With HSE06, we obtain for Mn$_{2}$CuSe$_{4}$ in C2/m a volume of 20.0 Å³ per atom. With CHGNet 0.3.0 (machine-learned potential), we obtain for In$_{2}$Ni$_{3}$Pd$_{2}$ in C2/m (sheared by +1.5% between the [100] and [010] axes) an energy relative to the unstrained cell of 0.425 meV/atom and a shear stress of 0.571 GPa.